Within r2SCAN, niobium trialuminide (I4/mmm) (D0₂₂-type, tensile strain along [111] with all other stress components relaxed) (remark: past the first instability in r2SCAN) is found to have a volumetric strain at a tensile strain of 30% of 18.9 %.